4H-SiC, W_{Si} center, 4H polytype, charge -1, spin 3/2, on the hexagonal site of Si, about C3v symmetry, nucleus: C with 3 Si at 1.84 to 1.85 Å and 1 W at 2.09 Å, 2.09 Å from the atom with the most spin
functional: PBEsol on HSE06 geometries
remark: a mean over unlike nuclei or directions
¹³C Fermi contact term a: -6.03 MHz
dipolar part of the ¹³C hyperfine interaction, (A∥ − A_iso)/2: 0.42 MHz
Voronoi spin population of the atom: 0.109 electrons